Simulation summary

compound; space group; system; theory; calculated energy band gap [eV]; experimental value
AuZn3; Pm-3m, #221; -; DFT (PBEsol); 0.00; AuZn3 (primitive cubic, Pm-3n): band gap = 0 eV (a metal, no gap)
Ca4AsI5; I4/mmm, #139; -; GLLB-SC; 3.89; -
Cd4HgSe5; Imm2, #44; -; DFT-LDA; 0.20; -
t-hafnia; -; -1.6% uniaxial strain along [100]; GW (G0W0 from PBE); 6.10; unstrained HfO2 (amorphous): band gap = 5.7 eV (electron energy loss spectroscopy)